bixbyite In2O3, molybdenum at the indium position paired with interstitial oxygen, defect charge 0, C1 point symmetry; RPBE at r²SCAN's lattice; O–Mo bond length at the defect 1.825 angstrom